First-principles data

formula & symmetry & case & functional & remark & result \\
\hline
hydroxylated α-cristobalite SiO2(101) (single silanols, 4.9 OH/nm²) & - & Mo atom (in Cl4Mo; bonded to 4 Cl, and to O of the surface) of the adsorbed product of the step O-H* + MoCl5 → O-MoCl4* + HCl, at a coverage of 0.61/nm² & PBEsol ΔSCF on r2SCAN+rVV10 geometries & not checked against measurements; the product may have lower forms; less sure, as electrons probably drifted into a level that the hole pulls down; about the mean of a spin-split line; functionals disagree widely; less sure for a transition metal in a compound & core-level Mo 3d5/2 binding-energy shift (relative to Mo bonded to 6 C in gaseous hexacarbonylmolybdenum) 3.19 eV \\
cleavage of the B–O bond in the [BF(OH)2-OH]⁻ anion by aqueous HF & - & dissociative route in 1 M etchant with 3 extra explicit solvent waters & ωB97M-V/SMD//B3LYP-D4 & this method missed its lab check & electronic energy of the reactant complex relative to the isolated reactants -44.5 kJ/mol; electronic energy of the first transition state relative to the separated reactants (B-O breaks) -33.7 kJ/mol; electronic energy of the intermediate relative to the separated reactants (with the bond broken and nothing in its place) -49.4 kJ/mol; electronic energy at the second saddle point (forming B···F bond) with the separated reactants taken as zero -26.9 kJ/mol; ΔE_elec of the product complex vs. separated reactants -79.1 kJ/mol \\
interstitial H in amorphous In-Ga-Zn oxide (In:Ga:Zn = 1:4:1) & - & charge +1, as a hydroxyl whose O is bonded to Ga at 1.97 Å, Ga at 1.97 Å, with the next O 1.86 Å from H & r²SCAN & a learned potential made the glass; this method's wavenumbers just missed their lab check & calculated harmonic O-H stretch frequency 3395 cm-1; O–H bond length 0.983 angstrom; Bader atomic charge of H 0.62 e \\
amorphous Si3N4 surface with 4.3 NH2 nm⁻² and 4.3 NH nm⁻² & - & reaction [C5H7O2]* + Ru(C6H6)(chd) → [C5H7O2]Ru(C6H6)* + chd (Ru(C6H6)(chd) = (benzene)(1,3-cyclohexadiene)ruthenium) at a full inhibitor layer of acetylacetone (enol) (bound by Hacac + NH2* → C5H7O2* + NH3; 3.4 per nm²), 1.16 nm² supercell, gas pressure 10 Pa & transition-state theory on optB88-vdW//r2SCAN+rVV10 & not checked against measurements; from a constrained structure, not a true saddle; its edge-sharing tetrahedra may be unusually reactive; one patch of a glass that a learned potential made; the products lie above the transition state; the slab has a lower form; with estimated vibrations & log10 of the net rate per site in s⁻¹ at 150 °C, for this reaction in the absence of competing ones -27.9; log10 of the net rate per site in s⁻¹ at 250 °C, for this reaction in the absence of competing ones -22.2; log10 of the net rate per site in s⁻¹ at 350 °C, for this reaction in the absence of competing ones -18.4 \\
amorphous RuO2 film on Ru(0001) bearing 3.8 OH/nm² (model of the native oxide on Ru) & - & reaction O-[C3H9Si]* + MoCl5 → O-MoCl4* + [C3H9Si]Cl at a full inhibitor layer of (dimethylamino)trimethylsilane (bound by SiMe3(NMe2) + H* → SiC3H9* + C2H7N; 2.5 per nm²), less one molecule per cell,, 1.57 nm² periodic slab model & r2SCAN+rVV10 & not checked against measurements; a surface atom is drawn up, over an unknown barrier; one patch of a glass that a learned potential made; other bonds change too & reaction energy including product desorption, relative to the separated reactants -1.32 eV \\
the gas-phase reaction AlCl2(NMe2) → AlCl2 + NMe2 & - & - & CCSD(T)//PBE0-D3(BJ) & not checked against measurements & bond strength as the dissociation enthalpy at T = 298 K 395.9 kJ/mol \\
amorphous In-Ga-Zn oxide (In:Ga:Zn = 5:1:3) & - & O atom (bonded to 2 In and 1 Zn at 1.92 to 2.06 Å), defect-free, quenched sample 4 & r²SCAN & such values missed their lab check; a learned potential made the glass & ¹⁷O QCC (C_Q) 4.62 MHz; ηQ 0.47 \\
AlMe2Cl adsorbed on bare MgO(100) & - & coverage 0.71 per nm², intact & RPBE-D3//r2SCAN+rVV10 & not checked against measurements & ΔE_ads relative to ½ [Al(CH3)2Cl]2(g) -1.62 eV \\
Cu & Fm-3m & O_i, most favorable site, O 6-fold coordinated to Cu, μ_O referenced to H2O consumed and H2 formed & PBEsol on rescaled r2SCAN geometries & the same calculation in r2SCAN missed its lab check on heats of solution & E_sol (no ZPE) 2.88 eV; solution energy with zero-point vibrational energy (ZPVE) evaluated at the r2SCAN level 2.66 eV \\
otherwise clean GaN(10-10) surface & - & reaction SiH3* + H* → SiH2* + H2(g) (elimination from an adsorbed fragment; the group's H leaves with the other site's H) at two bonded surface atoms (Ga-H and N-SiH3), 1.32 nm² simulation cell & transition-state theory on RPBE//r2SCAN+rVV10 & not checked against measurements; the products lie above the transition state & log10 k (k in s⁻¹) at 700 °C 3.6; log10 k (k in s⁻¹) at 900 °C 5.3; log10 k (k in s⁻¹) at 1100 °C 6.5 \\
a-InGaZnO4 model prepared by cooling at 3 K/ps & - & O atom (bonded to 2 In and 1 Zn; to 2 In and 2 Zn without the defect; 3.69 Å from the defect) at an O vacancy holding one H (charge -1; as H on metal; the missing O was bonded to 2 In and 1 Zn; nearest metals Zn at 1.4 Å, Ga at 1.5 Å, In at 2.4 Å, Zn at 2.9 Å and Zn at 3.5 Å) & r²SCAN & not checked against measurements; a learned potential made the glass; metals trap two of the electrons, and in HSE06 such forms are almost never as stable as charge +1; without the cell's charged background, about 0.2 eV higher per unit of positive charge; with the core hole its sign may differ & initial-state O 1s core-level shift (CLS) from the mean O binding energy in the defect-free film -0.65 eV; initial-state O 1s core-level binding energy shift relative to the same atom in the defect-free structure -0.56 eV \\
reaction of adsorbed acac with adsorbed O to give adsorbed CH3C(O)CHC(CH2)O and OH on Rh(111) & - & acac: acetylacetonate & harmonic transition-state theory on optB88-vdW//rev-vdW-DF2 & the same calculation in rev-vdW-DF2 missed its lab check on barriers & log₁₀(k1/s⁻¹), forward step, per site with θ = 1 for each adsorbed reactant, T = 200 °C 2.5; log₁₀(k1/s⁻¹), forward step, per site with θ = 1 for each adsorbed reactant, T = 300 °C 4.4; log₁₀(k1/s⁻¹), forward step, per site with θ = 1 for each adsorbed reactant, T = 400 °C 5.8; log10 of the reverse rate coefficient in s⁻¹ per surface site at 300 °C, for unit coverages of the reacting species 3.7 \\
amorphous HfO2 network & - & one Kr atom & r2SCAN on r2SCAN+rVV10 geometries & not checked against measurements; a learned potential made the glass & dissolution energy at the most favourable site (referenced to the free gas, negative for binding, 5-cell median) 2.66 eV \\
LiIr & P-6m2 & monocrystalline with (0001) top facet, current flow in the plane of that facet and normal to [11-20], zero surface specularity & r2SCAN + a Boltzmann size-effect model & not checked against measurements; its bulk resistivity comes from a calculation that missed its lab check & electrical resistivity at T = 295 K for a square cross-section interconnect line with 5 nm width 13.8 μΩ cm; electrical resistivity at T = 295 K for a square cross-section interconnect line with 10 nm width 9.93 μΩ cm; electrical resistivity at T = 295 K for a square cross-section interconnect line with 20 nm width 8.05 μΩ cm \\
SiC & F-43m & C PKA, PKA bonded to 4 Si, 184-atom supercell, 0 K, recoil along [0.17 -1 0.01], 48° from the direction to a bonded neighbor, impact parameter 0.7 Å relative to the C atom 4.3 Å ahead & r2SCAN molecular dynamics & - & peak displacement of the struck atom (11.9 eV recoil) 1.37 angstrom; peak displacement of the struck atom (14.3 eV recoil) 1.94 angstrom; peak displacement of the struck atom (17.2 eV recoil) 2.29 angstrom; peak displacement of the struck atom (18.8 eV recoil) 2.45 angstrom; peak displacement of the struck atom (20.6 eV recoil) 3.80 angstrom \\
Cl-passivated Si(001)-(2×1) with one Ge atom immediately below the reaction site & - & reaction H2(g) + Cl* → H* + HCl(g) (exchange with a surface group; the two bonds swap partners) at a surface Si atom, 2.36 nm² simulation cell & r2SCAN+rVV10 & not checked against measurements & ΔE_ads before reaction (negative if bound) -0.03 eV; E_rxn (separated products vs. separated reactants) 0.79 eV; ΔE_rxn from the separated reactants to the adsorbed products, prior to desorption 0.65 eV; energy needed to release the adsorbed product into the gas phase 0.14 eV \\